MnHfO3 [R3c], Sb substituting for Mn, 1 in 8 by PBE → unit-cell edge length a 5.454 Å, length of lattice vector c 14.37 Å, average nearest-neighbor distance at the 6-coordinate dopant site 2.307 Å, relative change in volume per atom 1.894 %
Ir-Pt compound Ir4Pt [I4/m], (110) slab, 4.3 Å thick layer by PBEsol → avg. NN distance rNN 2.588 Å, vertical distance between the film's topmost and bottommost nuclei 3.065 Å, shortest interatomic distance 2.582 Å
AlGaSbP [Cm] by PBEsol → mh* (harmonic average over directions) 0.162 mₑ, energy relative to the composition-weighted average of GaAlP2 and GaAlSb2 in their Cm forms 60.17 meV per atom
Nb2VC3 [Immm] by PET-MAD-S 1.6 (machine-learned potential) → bulk elastic modulus 253 GPa
Sn3Si11C2 [Cm] by PBEsol → computed E_gap 0.00 eV
KFe2As2 [I4/mmm], neutral As-on-Fe antisite, 25-atom cell by PBEsol → average outward displacement of the defect's nearest neighbors 0.088 Å, maximum atomic displacement in the host lattice 0.338 Å
NiAl [P4/mmm], Fe substituting for Ni, under -1% of biaxial strain in the (001) plane, 1 in 16 by PBE → ΔE_sub 0.59 eV
ScAlN2 (scandium aluminum nitride) [P4/mmm], (110) slab, 8.7 Å thick layer by PBE → surface energy 0.98 J m⁻²
ZrTiO4 [C2/m], (100) surface, 15.4 Å film by SevenNet-l3i5 (machine-learned potential) → surface energy 1.04 J m⁻²
Mo3TlSe3 [P63/m], (0001) surface, 4.5 Å film by WC (remark: doubtful) → work function Φ 4.51 eV
Mn-Co-Ni compound MnCoNi2 [Pmmm] by PBEsol (remark: not the ground state) → DOS spin polarization near EF 11.86 %, maximum local spin moment 2.061 μ_B
Sn3PbSe4 (tin lead selenide) [Pm-3m] by PBEsol → bulk elastic modulus 57 GPa
InAlGaP2As [Cm] by r2SCAN → density 4.216 g cm⁻³, avg. NN distance rNN 2.414 Å, unit-cell edge length a 17.51 Å, b 4.008 Å, length of lattice vector c 8.037 Å, conventional unit cell angle β 103.3 degrees
Mg-Au compound Mg3Au [P6_3/mmc], (0001) slab, 4.3 Å thick layer by PET-OMAD-S (machine-learned potential) → surface energy 0.87 J m⁻²
rock salt NaCl [Fm-3m], (001) slab, 14.0 Å thick layer by PBE → computed lowest direct bandgap 4.997 eV [measured: bulk NaCl (Fm-3m): band gap = 8.6 eV (298 K)]
Co-Ni-Al compound CoNi2Al3 [P4/mmm], (110) slab, 6.0 Å thick layer by LDA → average DOS within approximately ±0.2 eV of the Fermi level 0.623 states/eV per atom
layered perovskite VSr2O4, (001) slab, 12.6 Å thick layer by PBEsol → average DOS within approximately ±0.2 eV of the Fermi level 0.368 states/eV per atom, DOS spin polarization near EF 84.17 %, maximum local spin moment 0.644 μ_B
Ta2BP [R-3m], (11-20) slab, 8.3 Å thick layer by r2SCAN → work function Φ 4.39 eV
chalcopyrite-type SnZnP2, Au_Zn center, 1 of 8 replaced by PBE+D3 (remark: doubtful: it includes the strain energy of another functional's geometry) → ΔE_sub 1.13 eV
Si3Ge3N8 [R-3m] by revPBE+D3 (remark: doubtful: it includes the strain energy of another functional's geometry) → formation energy from the elements -0.43 eV per atom
MnS [R-3m] by PBE+rVV10L+U → maximum local spin moment 4.525 μ_B [measured: MnS (α, Fm-3m): ordered moment = 5 μB (for Mn, 4.2 K)]
Nb4As3P [Cm], Sb_P center, 1 of 6 replaced by PET-OMAD-S (machine-learned potential) → ΔE_sub 2.22 eV
wurtzite CdS [P63mc], (10-10) surface, 3.6 Å film by PBEsol → surface energy 0.32 J m⁻²
BAlP2 [R3m], (11-20) slab, 8.8 Å thick layer by PBE+D3 → ionisation energy 5.08 eV